Within r2SCAN, La2PTe in R-3m is found to have an E_f of -1.91 eV atom⁻¹.
Within r2SCAN+rVV10, Cd32AlSe8S24 in Cm (NSP calculation) is found to have an E_f of -0.72 eV atom⁻¹.
the rhodium tin arsenide Rh2SnAs in P21/c was studied in r2SCAN, where its shear modulus equals 71 GPa and its Young modulus equals 185 GPa.
the scandium hafnium nitride Sc5HfN6 in C2/m was studied in r2SCAN (remark: 100% if the elements aren't told apart), where its area fraction of the dominant facet family in the Wulff shape equals 67 %.